DFT results

With PBEsol ΔSCF on r2SCAN+rVV10 geometries, we obtain for a C atom (in C6H15InN; bonded to 2 H, N and C) of reacted (3-dimethylaminopropyl)dimethylindium (split into C6H15InN (on O) and CH3 (on In)) on bare a-InGaZnO₄ (coverage 0.86 per nm²) (remark: its lab check passed, but had no case like this; one small patch, and a learned potential made the glass; other products may be lower) an EB(C 1s) (adsorbate-free surface E_vac = 0, calibrated to one experimental line) of 291.38 eV.

With r2SCAN ΔSCF on r2SCAN+rVV10 geometries, we obtain for a Mo atom (in F5Mo; bonded to 5 F, and to Rh of the surface) of the adsorbed product of the step MoF6 → MoF5* + F* on bare Rh(111) (coverage 1.01 per nm²) (remark: not checked against measurements; the product may have lower forms; less sure for a transition metal in a compound) a molybdenum 3d5/2 core-electron binding energy shift (ΔCEBE) from Mo bonded to 6 F in gaseous MoF₆, after addition of the work function of the surface without adsorbate of -8.12 eV, an initial-state Mo 3d5/2 binding energy shift (vs. Mo bound to 6 F in gaseous MoF₆, work function of the adsorbate-free surface added) of -3.54 eV and a final-state (FS) term of the Mo 3d5/2 CLS (ref. Mo bound to 6 F in MoF₆ gas, adsorbate-free surface WF added) of -4.58 eV.

With r2SCAN with semicore states, we obtain for an O atom (bonded to 2 In, 1 Ga and 1 Zn at 2.02 to 2.40 Å) in amorphous In-Ga-Zn oxide (In:Ga:Zn = 5:1:3) (defect-free, quenched sample 4) (remark: such values missed their lab check; a learned potential made the glass) a ¹⁷O quadrupolar coupling constant C_Q of 4.67 MHz.

With DFT-PBEsol, we obtain for anatase TiO2 ((100) film at +2% biaxial strain, space group Imma, the ideal anatase cell's axes, single domain at 0 K and fixed strain) (remark: the same calculation in r2SCAN+rVV10 missed its lab check) an out-of-plane dielectric constant between fields of ±1 MV/cm of 51.6, an electric-field-induced polarisation normal to the film plane at 1 MV/cm of 4.48 μC/cm² and an energy-storage density W at 1 MV/cm normal to the film of 2.23 J/cm³.

Calculations on the second transition state in the aqueous cleavage of the Si-O bond of Si(OH)3-OGe(OH)3 (a cluster model of SiGe's oxide) by H3PO4 (3 further explicit waters, etchant at 1 mol/L, associative path; at this point: Si-O breaks and H transfer) with ωB97M-V/SMD//B3LYP-D4 yield a Wiberg bond index of the Si–O bond to the leaving group of 0.41, a net atomic charge of the silicon centre from intrinsic atomic orbitals of 1.88 e and a q_IAO(leaving O) of -0.87 e.

Calculations on a C atom (bonded to 1 C at 1.57 Å and 3 Si at 1.94 to 1.95 Å; 1.7 Å from the defect's centre; 3.2 Å into the 4H-SiC from the interface at the C face (000-1) of 4H-SiC) at a Si vacancy (charge +1; spin moment 1 μB; 3.9 Å into the 4H-SiC from the interface at the C face (000-1) of 4H-SiC) in a stack of SiO₂/4H-SiC (polar faces, model 4) with DFT-HSE06 (remark: one small model of the interface; atoms move off their sites) yield a ground-state IAO charge of C of -0.74 e.

With PBE0-D3(BJ)//ωB97X-D3(BJ), we obtain for the gas-phase dissociation InH(NMe2)2 → In(NMe2)2 + H (remark: not checked against measurements) a ΔE_diss(0 K) of 2.80 eV.

With r2SCAN+rVV10//rev-vdW-DF2, we obtain for the surface reaction PO_ads → O_ads + P_ads on the Si termination of IrSi(011) (cell parameters b < a < c) (remark: not checked against measurements) a reaction energy for separately adsorbed reactants and products of 1.10 eV.

Calculations on a Zn atom (bonded to 5 O; to 4 O without the defect; 3.63 Å from the defect) at an O vacancy (charge 0; the missing O was bonded to 3 In and 1 Ga; nearest metals Ga at 1.6 Å, In at 1.8 Å, In at 2.4 Å, In at 2.7 Å and In at 3.4 Å) in amorphous oxide with a metal composition of In:Ga:Zn = 3:1:1 with DFT-r2SCAN (remark: such values missed their lab check; a learned potential made the glass) yield an electric quadrupole interaction constant C_Q(⁶⁷Zn) of 25.5 MHz and a quadrupolar asymmetry parameter ηQ of 0.71.

Calculations on an isolated pair of neutral Sb and Lu atoms (lowest electronic state found, head-on collision, by centre-of-mass energy) with scalar-relativistic ωB97M-V (remark: not checked against measurements) yield a minimum interatomic separation R_min in a collision at 1000 eV of 0.735 Å and a minimum interatomic separation R_min in a collision at 3000 eV of 0.541 Å.

With HSE06 + Boltzmann transport with a constant relaxation time, we obtain for PtYGe (Pnma) (r2SCAN structure, axes b < a < c) (remark: the same calculation in r2SCAN missed its lab check on Hall coefficients for a constant mean free path; a component's sign depends on the scattering that is assumed; so anisotropic that a polycrystal's value can lie far from the mean) an ordinary low-field Hall coefficient RH for B ∥ a at 295 K (negative for electrons) of 7.68 ×10⁻¹⁰ m³/C, a low-field ordinary Hall constant at 295 K for a field applied along the b direction (positive if hole-like) of 1.28 ×10⁻¹⁰ m³/C, an ordinary weak-field Hall coefficient at 295 K with the field along the c axis (negative for electron-like carriers) of 3.94 ×10⁻¹⁰ m³/C and a direction-averaged ordinary low-field Hall coefficient RH at 295 K (negative for electrons) of 4.30 ×10⁻¹⁰ m³/C.

Calculations on interstitial O at the asymmetric 77° grain boundary (9 -5 -4 -3)/(-3 8 -5 -7) in hcp Ru (site ranked 10 of 116 from the most stable by a learned potential, 1.09 solute atoms per nm²) with RPBE (remark: not checked against measurements) yield a binding energy relative to the solute's most stable bulk Ru site, negative when bound of -1.84 eV.

Calculations on SiBrI₃ adspecies on the Si termination of C54 TiSi₂(111) with detailed balance with unit sticking on optB88-vdW//rev-vdW-DF2 (remark: the same calculation in rev-vdW-DF2 missed its lab check on binding energies) yield a log10 k_des(200 °C) in s⁻¹ of 9.1, a log10 k_des(300 °C) in s⁻¹ of 10.5 and a log10 k_des(400 °C) in s⁻¹ of 11.4.

With r2SCAN-D4/SMD//B3LYP-D4, we obtain for the aqueous-phase attack of the H₂PO₄⁻ ion that cleaves the Si–N bond of Si(OH)₃-NH₂ (a cluster representing silicon nitride) (3 further explicit waters, etchant at 1 mol/L, associative path) (remark: this method missed its lab check; the change with temperature is unreliable; ωB97M-V's Si-N barriers are far below those from measured etch rates) a log10 of the per-bond transition state theory rate in s⁻¹ at 80 °C in 1 M etchant of 8.7 and a log10 of the per-bond transition state theory rate in s⁻¹ at 160 °C in 1 M etchant of 8.6.

Calculations on the reaction of Sc(OH)₂(H₂O)–NHSc(OH)₂(H₂O) (model compound for ScN) with HF and the H₃O⁺ ion that cleaves the Sc–N linkage in water (3 further explicit waters, etchant at 1 mol/L, its parts already together, a path on which the metal first binds the new group) with PBE0-D3(BJ)/SMD//B3LYP-D4 (remark: this method missed its lab check; rough, as its top isn't a saddle; the metal has fewer neighbors than in many solids, so may react far more easily than its film; the metal may hold too few waters; ωB97M-V's barriers on metals are below measured ones; forms with a further bridge, which can be much lower, were left out) yield an activation free energy at 25 °C (largest rise from the reactants or any earlier minimum) of 62.9 kJ/mol and a log10 of the per-bond transition state theory rate in s⁻¹ at 25 °C with 1 M preformed etchant complex of 1.8.

With DFT-r2SCAN, we obtain for an O atom (bonded to 3 Ga; 2.98 Å from the defect) at an O vacancy holding one H (charge +1; as H on metal; the missing O was bonded to 2 Ga and 1 Zn; nearest metals Ga at 1.9 Å, Zn at 1.9 Å, Ga at 2.4 Å, Ga at 3.7 Å and Zn at 3.9 Å) in amorphous oxide with a metal composition of In:Ga:Zn = 1:3:2 (remark: such values missed their lab check; a learned potential made the glass) a ¹⁷O quadrupolar coupling constant C_Q of 6.10 MHz and a quadrupolar asymmetry parameter ηQ of 0.12.

Calculations on Cl interstitial in 2:3:1 (In:Ga:Zn) amorphous In-Ga-Zn oxide (mean over sites, Fermi level at the conduction band minimum, against ½Cl2) with DFT-HSE06 (remark: a learned potential made the glass; not checked against measurements) yield an E_f (q = -1) of -0.57 eV.

Calculations on a Cl atom (in Cl2Si; bonded to Si) of reacted SiCl4 (split into Cl2Si (on Ru) and 2 × Cl (on Al and Ru)) on clean (110)-oriented RuAl surface (coverage 1.00 per nm²) with RPBE ΔSCF on r2SCAN+rVV10 geometries (remark: not checked against measurements; other products may be lower) yield a Cl 2p3/2 binding energy plus the adsorbate-free surface's work function minus the 2p3/2 binding energy of Cl bonded to Si in gaseous SiCl₄ of -2.78 eV.

Calculations on the reaction cyclo[CCHCHCHCH]* → cyclo[CCCHCHCH]* + H* on Si-terminated CoSi₂(111) with harmonic transition-state theory on RPBE//rev-vdW-DF2 yield a log10 of the forward rate constant in s⁻¹ at 200 °C of 3.7, a log10 of the forward rate constant in s⁻¹ at 300 °C of 5.3, a log10 of the forward rate constant in s⁻¹ at 400 °C of 6.4 and a log10 of the reverse reaction rate per site in s⁻¹ at unit coverages and 300 °C of 6.5.

With BEEF-vdW on rev-vdW-DF2 geometries, we obtain for an ordered monolayer of the carboxylic acid C13H10O2 (R-COOH → RCOO* + ½ H2, R = biphenyl-4-yl) on bare Cu(111) (remark: this kind of calculation missed its lab check) a most favourable monolayer density in terms of energy per molecule (of 3.64, 4.55 and 5.21) of 4.55 molecules/nm².

With BEEF-vdW on rescaled rev-vdW-DF2 geometries, we obtain for Si-terminated Mo₃Si(110) with one Mo atom 2.4 Å below the surface replaced by Cu (remark: the same calculation in rev-vdW-DF2 missed its lab check on pure metals) an E_f(Cu_Mo) with respect to solid Cu and Mo of 1.38 eV and an impurity segregation energy, E(this site) − E(same site type 4.1 Å deep) of -0.37 eV.

With HSE06+rVV10 on r2SCAN+rVV10 geometries, we obtain for Mo single atom on a free-standing 1H-MoSe₂ monolayer with a single O-for-Se substitution in the top Se layer (remark: the same calculation in r2SCAN+rVV10 missed its lab check) a maximum binding energy over all sites, relative to the free atom (positive = bound) of 2.59 eV, a saddle-point energy for permeation relative to the free atom of -0.48 eV, an energy at the global minimum site vs. adatom on the pristine sheet of -1.57 eV and a transition-state energy for passing through the sheet, relative to an adatom on the pristine sheet of 0.53 eV.

With DFT-r2SCAN, we obtain for a metal with a share of the trapped electrons at interstitial H (charge -1; with two electrons trapped on metals) in amorphous InGaO_x (In/Ga = 1/1) (remark: such values missed their lab check, which had only other elements; a learned potential made the glass; some sites may ionize in a larger cell; some sites aren't minima in HSE06; most sites include a lasting rearrangement of the glass; most sites are probably less stable than at charge +1) a mean magnitude of the ¹¹⁵In quadrupolar coupling constant C_Q over 23 sites where that atom is In of 300 MHz, a lowest absolute value of C_Q(¹¹⁵In) across 23 sites occupied by indium of 155 MHz, a maximum magnitude of the ¹¹⁵In quadrupolar coupling constant C_Q over 23 In sites of 437 MHz, a spread (1 s.d.) in the absolute value of the nuclear quadrupole coupling constant C_Q of ¹¹⁵In among 23 sites where the atom is indium of 72 MHz, a mean absolute ¹¹⁵In NQCC (C_Q) for the 5 sites with 3 O in the first coordination shell of 382 MHz and a mean absolute ¹¹⁵In NQCC (C_Q) for the 9 sites with 4 O in the first coordination shell of 292 MHz.

With transition-state theory on HSE06-D3(BJ)//r2SCAN+rVV10, we obtain for butanal adsorbed on amorphous SiO₂ with 4.1×10¹⁴ OH/cm² (1.45 nm² cell) (remark: not checked against measurements; one patch of a glass that a learned potential made; the slab has a lower form) an Arrhenius desorption activation energy of the intact molecule at 250 °C of 1.12 eV, a common logarithm of k_des in s⁻¹ for the molecularly adsorbed species leaving intact at 150 °C of 4.6, a common logarithm of k_des in s⁻¹ for the molecularly adsorbed species leaving intact at 250 °C of 7.2, a common logarithm of k_des in s⁻¹ for the molecularly adsorbed species leaving intact at 350 °C of 8.9 and a common logarithm of k_des in s⁻¹ for the molecularly adsorbed species leaving intact at 450 °C of 10.1.

With DD-PBE0 on HSE06 geometries, we obtain for chlorine on the oxygen site (Cl_{O}) in baddeleyite (ZrO₂) (charge +2, spin 1/2, on the O site with 3 Zr at a mean 2.09 Å, about C1 symmetry, nucleus: Zr with 7 O at 2.05 to 2.31 Å, 2.15 Å from the atom with the most spin) (remark: this charge is never the stable one) a quadrupolar coupling constant of ⁹¹Zr of -17.8 MHz and a spin density integrated over the atom's Voronoi cell of -0.012 electrons.

Calculations on ZrO₂:Ce (Pca2₁, Ce on 12.5% of cation sites) ((001) film at +2% biaxial strain, one quasi-random Zr28Ce4O64 cell) with r2SCAN+rVV10 yield a Q_Bader(Ce), mean of 2.41 e, a Q_Bader(Zr), mean of 2.69 e and a Q_Bader(O), mean of -1.33 e.

Calculations on the gas-phase dissociative ionization e⁻ + CoCl2(py) → CoCl2 + pyridine⁺ + 2 e⁻ (py: pyridine) with ωB97M-V//ωB97X-D3(BJ) (remark: not checked against measurements) yield a thermodynamic threshold (T = 0 K) of 10.41 eV.

Calculations on polar orthorhombic (Pca21) HfO₂ with Sc on 6.25% of the cation sites and compensating vacancies on 1.56% of the O sites (stress-free, one quasi-random Hf30Sc2O63 cell, uniform polarization reversal through the tetragonal structure) with r2SCAN+rVV10 (remark: this method missed its lab check; real films switch at far lower fields) yield an Ec (intrinsic, max. path slope, forward) of 16.3 MV/cm and a backward intrinsic coercive field (maximum-slope estimate from the switching path) of 15.6 MV/cm.

Calculations on O-deficient, Al-doped monoclinic HfO₂ (P21/c), 12.5% of cation sites holding Al and 3.12% of O sites empty for charge neutrality (clamped to the polar phase's (001) plane at -2% biaxial strain, in its own lowest orientation, one quasi-random Hf28Al4O62 cell) with r2SCAN+rVV10 yield an average transverse effective charge Z*T of Al of 3.37 e, an average transverse effective charge Z*T of Hf of 5.04 e and an average transverse effective charge Z*T of O of -2.49 e.

Calculations on a primary knock-on oxygen atom in HfO₂ (monoclinic baddeleyite structure, axes a < b < c, β = 99°, bonded to 4 Hf, 192-atom cell at 0 K, kicked along [0.99 -1 -0.94], 71° from pointing at a bonded neighbour, on a line that passes 0.1 Å from the O atom 3.6 Å ahead, one trajectory after a recoil of 14.3 eV) with RPBE on r2SCAN geometries (remark: not checked against measurements; may be off, as a trajectory didn't conserve energy well) yield a highest potential energy of any trajectory frame, referenced to the ideal crystal of 11.00 eV.

Calculations on an O atom (in C3H9AlNO; bonded to C and Al; accepting 2 H bonds from N) of the adsorbed product of the step N-AlMe(OiPr)* + NH3 → N-Al(NH2)(OiPr)* + CH4 (earlier: AlMe2(OiPr) monomer binds at N-H and loses Me as CH4) on β-Si₃N₄ (0001) facet functionalized with NH₂ at 6.0/nm² and NH at 6.0/nm² (coverage 0.67 per nm²) with r2SCAN ΔSCF on r2SCAN+rVV10 geometries (remark: not checked against measurements; the product may have lower forms) yield an O 1s XPS chemical shift vs. the O atom bonded to C and Al in gas-phase dimethylaluminium isopropoxide (DMAI) of -1.95 eV, an initial-state part of the O 1s shift (relative to O bonded to C and Al in gaseous AlMe2(OiPr)) of -0.80 eV and a final-state (screening) part of the O 1s shift (relative to O bonded to C and Al in gaseous AlMe2(OiPr)) of -1.15 eV.

With DFT-PBEsol, we obtain for InCd₃ (Pm3̄m) (remark: not checked against measurements; the lattice has imaginary phonons at 295 K in one or more functionals) an electron-phonon coupling strength λ of 0.629, a transport lambda from the Eliashberg transport spectral function, 2∫α²_trF(ω)/ω dω of 0.608 and a logarithmic mean phonon energy, ω_log of 6.06 meV.